Simulation summary

Formula, Space group, Method, Net moment [μB/atom]
HgPt2I6, P21/c, r2SCAN+rVV10, 0.0
triclinic HI2P, No. 2, optB86b-vdW, 0.0
CaZn, Pm-3m, r2SCAN+rVV10, 0.0
tetragonal gallium niobate, No. 109, DFT (r2SCAN), 0.0
tetragonal Co3NbRh4, No. 123, DFT (r2SCAN), 1.0
cubic In2O7Pt2, No. 227, DFT (r2SCAN), 0.0
orthorhombic silver(I) tungstate, No. 42, hybrid DFT (HSE06), 0.0
hexagonal CaF6NaSc, No. 174, DFT (r2SCAN), 0.0